Computed values

The Ca$_\text{Ba}$ defect in scheelite-type BaWO$_{4}$ (on 1 of 4 sublattice sites) was studied in DD-r²SCANH, where its calculated widest gap near the Fermi level equals 7.666 eV and its calculated gap between filled and empty levels equals 7.666 eV.